ZrSiGeC (R3m)
functional: LAK
remark: doubtful: it includes the strain energy of another functional's geometry
E_form: -0.05 eV/atom

Zr2NTe (P4/mmm)
functional: PBE
E_form: -0.09 eV/atom

La2CuO4 (lanthanum cuprate) (Cmce)
functional: SCAN
remark: doubtful: it includes the strain energy of another functional's geometry
E_form: -2.94 eV/atom

GaBAsSb (Pmm2)
functional: PET-MAD-S 1.6 (machine-learned potential)
E_form: 0.08 eV/atom